* bare Ni(111) surface, ordered monolayer of the carboxylic acid C3H6O2 (R-COOH → RCOO* + ½ H2, R = ethyl), 5.5 molecules/nm², 2 per cell: r2SCAN+rVV10 on rev-vdW-DF2 geometries (remark: this kind of calculation missed its lab check; such changes were mostly too negative) change in work function after coating (Δφ) -1.35 eV
* unmodified RuAl (110) surface, ordered monolayer of the phosphonic acid C18H39O3P (R-PO(OH)2 → RPO3H* + ½ H2, R = octadecyl), 3.99 molecules/nm², 1 per cell: r2SCAN+rVV10 on rev-vdW-DF2 geometries (remark: this kind of calculation missed its lab check; r2SCAN+rVV10's magnetism here may be an artefact; such changes were mostly too negative) change in work function after coating (Δφ) -1.23 eV